Within r²SCAN, the (101) facet of monoclinic Al3Cu7La2 (space group P2/m, #10) is found to have a surface energy γ of 1.3 J m⁻². rhombohedral Ca7GeTa12O38 (space group R3, #146) was studied in r2SCANh, where its calculated bandgap energy equals 4.1 eV. tetragonal InCuI4 (space group I-4, #82) was studied in HSE, where its calculated minimum vertical gap between the valence and conduction bands equals 2.42 eV and its calculated E_g^SOC equals 2.16 eV. The (001) facet of monoclinic Au4Ba7P (space group Cm, #8) was studied in r²SCAN, where its adsorption energy of intact N2 (r²SCAN) equals -0.62 eV.